Computed values

With RPBE-D3//r2SCAN+rVV10, we obtain for SiH2Br2-adsorbed α-cristobalite SiO2 (101) surface, 4.9 single silanol groups/nm² (not dissociated, surface concentration 0.61E14 cm-2) (remark: the same calculation in r2SCAN+rVV10 missed its lab check) an E_ads (negative for stable adsorption) of -0.43 eV.